crystal  symmetry  functional  calculated excess of the least direct gap over the band gap, by the optimally tuned hybrid [eV]
Pb2(SO4)F2  C2/c  an optimally tuned hybrid (PBE-based, with a spin-orbit correction)  0.14
chalcopyrite SnZnP2  -  an optimally tuned hybrid (PBE-based, with a spin-orbit correction)  0.00
orthorhombic ZnGeN2  Pna21  an optimally tuned hybrid (PBE-based, with a spin-orbit correction)  0.00
CuLaOSe  P4/nmm  an optimally tuned hybrid (PBE-based, with a spin-orbit correction)  0.00
Al2PbO4  Ama2  an optimally tuned hybrid (PBE-based, with a spin-orbit correction)  0.00